PBE0-D3(BJ)/SMD//B3LYP-D4 gives Sc–O bond cleavage in ScF2(H2O)-OSc(OH)2(H2O) (a cluster model of Sc2O3) by F⁻ in aqueous solution (3 further explicit waters, etchant at 1 mol/L, a path on which the metal first binds the new group) (remark: this method missed its lab check; the metal has fewer neighbors than in many solids, so may react far more easily than its film; the metal may hold too few waters; ωB97M-V's barriers on metals are below measured ones; forms with a further bridge, which can be much lower, were left out) a log10(k_Eyring/s⁻¹) per bond at 25 °C with 1 mol/L etchant of 5.2. r²SCAN predicts that the 16 O atoms (those within 4 Å of the defect) at an O vacancy holding one H (charge -1; as H on metal; the missing O was bonded to 3 In; nearest metals In at 1.9 Å, In at 2.0 Å, In at 2.4 Å, In at 3.0 Å and Ga at 3.5 Å) in amorphous oxide with a metal composition of In:Ga:Zn = 3:2:1 (remark: not checked against measurements; a learned potential made the glass; metals trap two of the electrons, and in HSE06 such forms are almost never as stable as charge +1; without the cell's charged background, about 0.2 eV higher per unit of positive charge) has a mean initial-state ΔE_B(O 1s) relative to the same atoms with no defect of -0.09 eV. r2SCAN with half a core hole gives an O atom (neighbours Zn at 1.99 Å (which has 4 O), In at 2.06 Å (5 O), In at 2.14 Å (6 O)) in amorphous oxide with a metal composition of In:Ga:Zn = 2:1:2 (defect-free, quenched sample 4, 1 eV broadening, energy scale calibrated to ZnO's measured peak) (remark: not checked against measurements; a learned potential made the glass) a maximum cross-section σ_max of the 1st of 5 O K-edge absorption peaks of 0.88 Mb, an O K-edge absorption cross section at the 2nd of 5 peaks of 0.88 Mb, an O K-edge absorption cross section at the 3rd of 5 peaks of 0.84 Mb, a maximum cross-section of the 4th of 5 peaks in the O K-edge absorption spectrum of 0.81 Mb and a maximum cross-section of the 5th of 5 peaks in the O K-edge absorption spectrum of 0.57 Mb. r²SCAN predicts that hexagonal V2AlC (vanadium aluminum carbide) (P6_3/mmc, No. 194) (MAX-phase structure, in shear on (0001) along [2-1-10], other stresses relaxed) has a strain normal to the shear plane at 1.4% shear strain of 0.0 %, a strain normal to the shear plane at 3.5% shear strain of 0.2 %, a strain normal to the shear plane at 7% shear strain of 0.6 %, a strain normal to the shear plane at 10.5% shear strain of 1.3 %, a strain normal to the shear plane at 12.2% shear strain of 1.6 % and a strain normal to the shear plane at 14% shear strain of 2.0 %. PBEsol ΔSCF on r2SCAN+rVV10 geometries gives an O atom (bonded to C, and to 3 Cu of the surface) of intact adsorbed OCH3 on adsorbate-free Cu(111) (coverage 1.14 per nm²) a binding energy of the O 1s photoemission line (zero at the Fermi level, calibrated using one measured line) of 531.14 eV. RPBE//rev-vdW-DF2 gives the reaction Rh(cod)(Cp)* → Rh(cyclo[CCHCHCHCH])(cod)* + H* on Rh(211) precovered with 7.3 CO per nm² (1.78 nm² cell, cod: 1,5-cyclooctadiene) (remark: an adsorbate's ring lies on the surface, and has nearly left its metal; the reactant is unbound in this method, so this means little) an energy barrier for the surface reaction from the adsorbed initial state of 1.88 eV. HSE gives F on O's site next to N on O's site in ZrSiO4 (I41/amd) (charge -1, spin 1/2, about Cs symmetry, nucleus: O with 1 Si at 1.62 Å and 2 Zr at 2.14 to 2.27 Å, 2.27 Å from the atom with the most spin) (remark: this charge is never the stable one) a ¹⁷O hyperfine coupling (A_xx + A_yy + A_zz)/3 of 1.49 MHz, an anisotropic part b of the ¹⁷O hyperfine interaction (A∥ = a_iso + 2b) of -0.74 MHz, an eQV_zz/h at the ¹⁷O nucleus of -3.23 MHz, an electric field gradient asymmetry parameter of 0.50, an atomic spin population (Voronoi partitioning) of 0.010 electrons and a p-orbital spin population in the atom's PAW sphere of -0.001 electrons. LAK on r2SCAN geometries gives InP (F-43m) with Mn replacing 3.12% of the In atoms (6.1×10²⁰ cm⁻³) (periodic array of neutral dopants, at the undoped r2SCAN+rVV10 lattice, site symmetry -43m, no spin-orbit coupling) (remark: not checked against measurements) a Fermi-surface spectral weight of the unfolded band of 76 %, a contribution of manganese orbitals to the band on the Fermi surface (FS) of 11 % and a projection of the pristine host band onto the atom the dopant replaces, at the Fermi surface of 0.8 %. transition-state theory on r2SCAN+rVV10 predicts that the reaction Al(CH3)2* + H* → AlCH3* + CH4(g) (elimination from an adsorbed fragment; the group's CH3 leaves with the other site's H) at two bonded surface atoms (In-H and N-Al(CH3)2) on otherwise bare InN(10-10) (1.61 nm² cell) (remark: not checked against measurements; the surface rearranged as it relaxed) has a lg(k/s⁻¹), path start → TS, at 400 °C of 2.2, a lg(k/s⁻¹), path start → TS, at 550 °C of 4.2 and a lg(k/s⁻¹), path start → TS, at 700 °C of 5.7. r²SCAN gives Zr migration by the vacancy mechanism in Ti2AlC (P63/mmc) (on Al's site, paired with a vacancy of Al) (remark: not checked against measurements) a vacancy–solute binding energy, positive for attraction of 0.01 eV. r2SCAN+rVV10 gives the reaction Sr-O + NH3 → Sr-NH2 + H-O of one molecule with one Sr-O bond in SrTiO3 glass (at one 2.41 Å bond picked for a low transition state, with the attacked Sr bonded to 7 O, and the leaving O to 2 Ti and 1 Sr at angles of 106° and 159° to the bond) (remark: this method missed its lab check on reaction energies; a learned potential made the glass; other bonds change too; the search is unsure in glasses with a metal; the attacked bond doesn't fully break) a Gibbs free energy of reaction at 25 °C with each gas at 1 bar of 0.75 eV, a Gibbs free energy of reaction at 400 °C with each gas at 1 bar of 1.39 eV and a Gibbs free energy of reaction at 900 °C with each gas at 1 bar of 2.20 eV. binary-encounter-Bethe (BEB) theory on G0W0 levels//ωB97X-D3(BJ) gives gaseous V(OiPr)2 (name: diisopropoxovanadium) (remark: not checked against measurements) a total electron impact ionisation cross-section at 8 eV of 0.0592 Å², a total electron impact ionisation cross-section at 10 eV of 0.389 Å², a total electron impact ionisation cross-section at 12 eV of 1.32 Å², a total electron impact ionisation cross-section at 15 eV of 3.75 Å², a total electron impact ionisation cross-section at 20 eV of 9.30 Å² and a total electron impact ionisation cross-section at 30 eV of 17.3 Å². r2SCAN on r2SCAN+rVV10 geometries predicts that intact adsorbed Si2Cl6 on bare β-Si3N4 (0001) surface (coverage 0.67 per nm²) (remark: the surface is metastable, as it has a lower form; partly dissociated, with a bond stretched by over 18%; at best metastable, as a reacted form is lower) has an adsorbate-induced vacuum level shift relative to the adsorbate-free surface of 0.32 eV. B3LYP-D4/C-PCM predicts that the second intermediate in the aqueous cleavage of the Si-N bond of Si(NHSiH3)2(NH2)-NH2 (a cluster model of silicon nitride) by two HF (3 further explicit waters, etchant at 1 mol/L, its parts already together, associative path; at this point: adduct) has a Si–N_LG distance (LG: leaving group) of 1.954 Å, an internuclear separation R(Si–F) of the new bond of 1.725 Å and a ∠(new ligand–central atom–leaving group) of 175 deg. TASK gives substitutional carbon (C_O) with additional hydrogen near the a-Al2O3/a-InGa3Zn2O8 heterointerface (5.9 Å into the amorphous InGa3Zn2O8 from interface 1) (remark: one site in one model; the glass itself may hold the carrier; the passivant doesn't stay bonded at the defect; includes a wider rearrangement of the stack; an unsure charge correction; its depth differs with its charge; the same calculation in HSE06 missed its lab check) a Fermi level above the amorphous InGa3Zn2O8 VBM at which charge states +7 and +5 have equal formation energy of 2.18 eV. r2SCAN+rVV10 predicts that the reaction Ga(HCOO)* + F* + HCOOH(g) → Ga(HCOO)2* + HF(g) at the added Ga atom (originally bonded to 6 F) on GaF3(01-12) with one added GaF3 unit (2.01 nm² cell) (remark: not checked against measurements; a state may be metastable) has a ligand uptake energy (negative = exothermic) of -0.64 eV. HSE gives a near-interface P_Si at a Si dangling-bond site (C_3 back-bonds) in the Al2O3 on 4H-SiC(0001) system (0.9 Å into the 4H-SiC from interface 1, the Si face, (0001), of 4H-SiC against Al2O3) (remark: one site in one model) a net spin magnetic moment in charge state +2 of 0.00 μ_B, a d_min of the P atom (bond to C, q = +2) of 1.721 Å and an intrinsic atomic orbital charge, P atom, q = +2 of 1.34 e. r2SCAN ΔSCF predicts that an O atom (of a hydroxyl; neighbours In at 2.22 Å (which has 5 O), In at 2.30 Å (5 O), In at 2.44 Å (6 O); H at 0.975 Å; 0.98 Å from the defect) at two interstitial H from a split H2 (charge 0; as one H on metal and a hydroxyl; the metals nearest to either H are Zn at 1.7 Å, In at 2.1 Å, In at 2.6 Å, In at 2.8 Å and In at 2.9 Å) in amorphous indium-zinc oxide (2:1 In:Zn) (remark: a learned potential made the glass) has an E_B(O 1s) − ⟨E_B(O 1s, defect-free film)⟩ of 1.61 eV. r2SCAN molecular dynamics predicts that the recoil ejection of SiHCl from the surface of H-passivated Si0.5Ge0.5(100)-2×1 (one H on every dimer atom) after an uptake of 3.3 HCl/nm² (kick along the outward normal to the group SiHCl as a whole, which has 2 Si-Ge bonds to the surface and whose Si lies 3.49 Å below the highest atom, 1.22 nm² cell at 0 K) (remark: not checked against measurements; may be off, as the trajectory didn't conserve energy well; the threshold for a recoil of one of its atoms alone could be quite different) has a threshold recoil energy of 5.80 eV and a ratio of threshold recoil energy to frozen-atom removal energy of 1.44. HSE06-D3(BJ) predicts that the band of the O-Si stretch of Si bonded to three C and O (one mode per cell) at the reacting site after the step SiMe3(NMe2) → SiMe3* + NMe2* on bare MgO(100) (1.4 nm² cell) (remark: the product may have lower forms) has a mean length of the bonds involved in the stretch of 1.689 Å. optB86b-vdW on r2SCAN geometries gives solute Ir atoms in hexagonal NbSi2 (niobium disilicide) (P6_222, No. 180) (rich limits set by the pure elements or spontaneous vacancies, ignoring other compounds) (remark: the same calculation in r2SCAN missed its lab check; this route is in doubt) an equilibrium E_a for Nb-vacancy-assisted diffusion from the ground-state site, Nb-rich of 8.80 eV and a Si-rich equilibrium activation enthalpy of diffusion via V_Nb, with its most stable site as the zero of energy of 6.49 eV. r2SCAN+rVV10 predicts that α-In2Se3-type In2Se2Te QL, atomic order Se-In-Se-In-Te (bottom first) (the polar form is the one with its fourfold metal below, uniform polarization reversal at fixed lattice, starting with the fourfold metal below and sixfold above, s is the path length over all atoms) (remark: not checked against measurements; rough, as the gap is nearly or fully closed) has a V(top vacuum) − V(bottom vacuum) at s = 2.72 Å of 0.48 V, a V(top vacuum) − V(bottom vacuum) at s = 3.12 Å of 0.86 V, a V(top vacuum) − V(bottom vacuum) at s = 3.52 Å of 1.11 V, a V(top vacuum) − V(bottom vacuum) at s = 3.91 Å of 1.30 V, a V(top vacuum) − V(bottom vacuum) at s = 4.29 Å of 1.42 V and a V(top vacuum) − V(bottom vacuum) at s = 4.68 Å of 1.49 V. RPBE//r2SCAN+rVV10 predicts that the reaction O(surface) + 2 HF(g) → 2 F(surface) + H2O(g) on rearranged, initially bare m-ZrO2(001) slab with O replaced at an areal density of 0.9 nm⁻² by 2 F per O (1.07 nm² cell) (remark: not checked against measurements; a rebuilt layer, which a real surface needn't reach) has an avg. reaction energy, zero to current coverage of -2.46 eV. r²SCAN gives GaP (F-43m) with Zn on 3.12% of the Ga sites (7.7×10²⁰ cm⁻³) (periodic array of neutral dopants, at the undoped r2SCAN lattice) (remark: the same calculation in HSE06 missed its lab check) a Δm*_opt/m*_opt due to SOC (undoped host, rigid bands, same p) of 5 %.